Computed values

With DFT (PBEsol), we obtain for YBiO4 [I41/amd, #141] (remark: doubtful) a mean electronic dielectric constant ε_∞ of 5.992 and a mean long-wavelength refractive index of 2.448.
Calculations on Fe3Pt2Co5 [P4/mmm] with r2SCAN meta-GGA yield a magnetization M of 1.87 μB/atom.
Calculations on Ba4Au2BiP [Pmmm] with MACE-MPA-0 (machine-learned potential) yield a lowest ω_opt(Γ) (< 0 if imaginary) of 28.32 cm⁻¹.
Calculations on SrCaAu2Ga2 [P-3m1, #164] with r2SCAN meta-GGA yield a ΔH_f of -0.73 eV atom⁻¹.
With r2SCAN+D3(BJ), we obtain for Ga4Al4Te3SeS4 [P3m1, #156] (ε_[11-20] = -1.5%, uniaxial) an electron band mass of 0.49 m₀.
With SevenNet-l3i5 (machine-learned potential), we obtain for Sr2AsCl [R-3m, #166] a ΔH_f of -1.71 eV atom⁻¹.
With HSEsol, we obtain for A15 Nb3In (ε_[110] = +1.5%, uniaxial) a density of states within about 0.2 eV of the Fermi energy of 1.025 states/eV per atom.
Calculations on LuFe2CoC [P4/mmm] with r2SCAN meta-GGA (remark: doubtful: the cell is unstable against strain in DFT) yield an elastic tensor component C11 of 95.27 GPa, an elastic tensor component C12 of 181.1 GPa, an elastic tensor component C13 of 81.94 GPa, an elastic tensor component C33 of 228.4 GPa and an elastic tensor component C44 of -86.93 GPa.
With r2SCAN meta-GGA, we obtain for Sc2FeAg [P4/mmm] (remark: doubtful: it includes the strain energy of another functional's geometry) a ΔH_f of -0.13 eV atom⁻¹.
Calculations on NbMo [Pm-3m, #221] (ε_[110] = -3%, uniaxial) with AM05 (remark: without LO-TO splitting) yield a highest optical phonon frequency at Γ of 268 cm⁻¹.
Calculations on Y3FeAl5 [P-62m] with SOGGA (remark: not the ground state) yield a density of states within about 0.2 eV of the Fermi energy of 0.820 states/eV per atom, a spin polarization ratio near the Fermi energy of -53.67 % and a maximum local spin moment of 1.410 μB.
Calculations on Rh10HfGe5 [Pm, #6] with DFT (PBEsol) yield a ΔH_f of -0.61 eV atom⁻¹.
With DFT (PBEsol), we obtain for Ta6FeAl2 [P-62m] an average volume per atom of 16.4 Å3/atom.
Calculations on MgPbBi2 [P4/mmm, #123] with DFT-LDA yield a ΔH_f of -0.05 eV atom⁻¹.
With EAM (force field), we obtain for Pd4AgCuAl2 [R-3m, #166] an average volume per atom of 15.4 Å3/atom.
Calculations on Y8Au [P-62m] with DFT-LDA yield a calculated VBM–CBM gap of 0.00 eV.